Calculated properties

- WVSe2Te2 (space group P-6m2, hexagonal): rVV10 density of states within about 0.2 eV of the Fermi level 0.261 states/eV per atom, spin polarisation near the Fermi level -4.38 %, shear modulus (Hill average) 22.00 GPa, Young's modulus (Hill average) 55.83 GPa, elastic constant C11 106.0 GPa, elastic constant C12 39.00 GPa
- Ga4NP2As (space group Cm): PBEsol volume 18.1 Å³/atom
- ordered Zn0.5Hg0.5Se (space group Cmmm, orthorhombic): LDA formation energy -0.37 eV/atom
- MgAu2Zn (space group P4/mmm): TM formation energy -0.35 eV/atom
- BaMg2Ag4 intermetallic (space group I4/mmm, tetragonal): HSE06 calculated band gap 0.00 eV
- titanium silicide (Ti2Si) (space group P4/nmm, tetragonal): rSCAN density of states within about 0.2 eV of the Fermi level 0.860 states/eV per atom
- CdCN2 (space group C2/m, monoclinic): DD-RSH-CAM calculated band gap 4.43 eV
- cesium lanthanum indium bromide (CsLaIn2Br6) (space group R3, rhombohedral): HISS calculated smallest direct gap 4.213 eV
- BeMgZn2S4 (space group P-42m), -1.5% biaxial strain in the (100) plane, other dimensions held: PBEsol lowest optical phonon at the zone centre (negative if imaginary) 87.35 cm⁻¹, mean electronic relative permittivity 5.448, long-wavelength refractive index (mean over directions) 2.334
- Sn3ZrTeSe7 (space group Pm, monoclinic): rVV10 density 5.573 g/cm³, mean distance to the nearest neighbour 2.752 Å, lattice constant a 6.143 Å, lattice constant b 7.887 Å, lattice constant c 6.938 Å, β of the conventional cell 91.72 °
- Cd4Hg2STe5 (space group P3m1), +2% biaxial strain in the (0001) plane, other dimensions held: HSE06 calculated smallest direct gap 0.422 eV, energy relative to the unstrained cell 7.751 meV/atom, mean in-plane stress, positive in tension 1.753 GPa
- Ag2MgGeS4 (space group I-42m, tetragonal): PET-OMAD-S (machine-learned potential) bulk modulus 63 GPa